Formula & Space group & System & Functional & Remark & Result \\
\hline
Ca5MnSe6 (calcium manganese selenide) & No. 12 & Br incorporated on the Se sublattice (site 2 of 2), 1/18 substitution & r2SCAN0 & doubtful: the k-mesh, or the interpolation on it, may be too coarse & theoretical max. energy gap near EF 3.190 eV \\
Cs5AgBr4 (cesium silver bromide) & No. 139 & (110) surface plane, 10.8 Å thick film & HSE06 & - & ionization potential (IP) 3.68 eV \\
CsHg2InTe4 (cesium mercury indium telluride) & No. 23 & neutral Hg self-interstitial, 32 atoms/cell & HSE06 & - & theoretical max. energy gap near EF 2.233 eV; theoretical E_LUMO − E_HOMO 2.233 eV \\
Sc4AgCu2Zn & R-3m & - & r2SCAN & - & unit cell dimension a 4.675 Å; length of lattice vector c 22.97 Å \\
La3PdAl3Si2 (lanthanum palladium aluminum silicide) & No. 157 & neutral N interstitial defect, 27-atom cell, μi = μi(pure element) & OFR2 & doubtful: it includes the strain energy of another functional's geometry & formation energy -1.89 eV \\
Ba3Ru2NiO9 (barium ruthenium nickel oxide) & No. 164 & Re incorporated on the Ru sublattice, 1/4 substitution & PBEsol & not the ground state & substitution energy E_sub -3.19 eV \\
BeGeP2 & Fdd2 & - & r2SCAN & - & absorption edge at α = 10 μm⁻¹ 2.902 eV; reflectance at 589 nm 31.08 %; n at 589 nm 3.520; extinction coefficient at 589 nm 0.006; n at 193 nm 1.747; extinction coefficient at 193 nm 2.962 \\
Ge7Si2C3 & Cm & neutral Si-on-Ge antisite (site 4 of 7), 36-atom cell, from the pure elements & vdW-DF3-opt2 & doubtful: it includes the strain energy of another functional's geometry & formation energy -0.63 eV \\